DFT results

r2SCAN predicts that tantalum at the zinc position in Zn4SeS3 (P-43m, #215) (an ordered alloy) has a tantalum Bader net charge at a total defect charge of +3 of 2.11 e, a tantalum Bader net charge at a total defect charge of +2 of 1.90 e, a tantalum Bader net charge at a total defect charge of +1 of 1.64 e, a tantalum Bader net charge at a total defect charge of 0 of 1.35 e and a tantalum Bader net charge at a total defect charge of -1 of 1.41 e.
RPBE//rev-vdW-DF2 gives Al(CH3)2 adsorbed on Al-terminated RuAl(100) precovered with 2.5 Me-amd per nm² (1.61 nm² cell, Me-amd: N,N'-dimethylacetamidinate) (remark: the same calculation in rev-vdW-DF2 missed its lab check on clean surfaces) a formation energy relative to Al(s), CH4(g) and H2(g) of 2.53 eV.
TASK on r²SCAN geometries gives bulk InSb (F-43m) in which 6.25% of the indium sites are occupied by tin (impurity density 9.0×10²⁰ cm⁻³) (periodic array of neutral dopants, at the undoped r2SCAN+rVV10 lattice, no spin-orbit coupling) (remark: the same calculation in HSE06 missed its lab check; the mass is rough, as the band is strongly mixed; the sampled k-points may miss some valleys) an optical effective mass of electrons m*_opt of 0.220 m0 and an unscreened plasma energy ħω_p of 2.38 eV.
HSE06 on r²SCAN geometries gives an O atom (bonded to 2 In and 1 Ga; to 1 In and 1 Ga without the defect; 3.42 Å from the defect) at an O vacancy (charge 0; the missing O was bonded to 1 In and 2 Ga; nearest metals In at 1.6 Å, Ga at 1.7 Å, Ga at 2.2 Å, Zn at 3.4 Å and Zn at 3.5 Å) in amorphous In-Ga-Zn oxide (In:Ga:Zn = 2:1:1) (remark: such values missed their lab check; a learned potential made the glass) a NQCC C_Q for ¹⁷O of 4.01 MHz.
r2SCAN predicts that an O atom (bonded to 4 Zn at 1.97 to 1.98 Å) in amorphous Ga-Zn mixed oxide with a molar Ga-to-Zn ratio of 1:5 (defect-free, quenched sample 7) (remark: such values missed their lab check; a learned potential made the glass) has a NQCC C_Q for ¹⁷O of -1.79 MHz and an EFG tensor asymmetry of 0.30.
r2SCAN gives the R3m phase of InGaZnO4 with antimony impurities occupying 6.25% of the gallium lattice sites (7.7×10²⁰ per cm³) (crystal with Ga and Zn in separate layers, periodic array of neutral dopants, at the undoped r2SCAN lattice, a competing form, site symmetry m) (remark: not checked against measurements) an energy referenced to the most stable defect geometry with local symmetry 3m of 0.12 eV, a mean NN distance d_NN of Sb of 2.256 angstrom, a distance from Sb to its closest neighboring atom of 2.000 angstrom, a largest first-shell Sb–neighbor separation of 3.096 angstrom and a deviation of the antimony position from the ideal site of 0.30 angstrom.
r²SCAN+rVV10 gives one He atom in amorphous SiO_x (x = 1.75) in a supercell of composition Si40O70 (at one cell's lowest site, centred 3.13 Å from the nearest atom of the undisturbed glass, closest contact He to O 3.12 Å) (remark: not checked against measurements; the glass is a bond-switching model) a dissolution energy (referenced to the free gas, negative if favorable) of -0.05 eV and a zero-point energy correction to the solution energy of 0.02 eV.
r²SCAN-D4//ωB97X-D3(BJ) gives the reactant complex of the gas-phase protolysis Ir(Me-amd)(CO)2 + HCl → IrCl(CO)2 + HMe-amd (singlet; HMe-amd: N,N'-dimethylacetamidine, Me-amd: N,N'-dimethylacetamidinate) (remark: not checked against measurements) a H − H(separated reactants) at 298 K of -40.9 kJ/mol.